DFT results

* SnGe3Si6 [R3m], +1.2% biaxial strain in the (0001) plane: DFT-r2SCAN ε_⊥ (normal to the (0001) plane) -0.445 %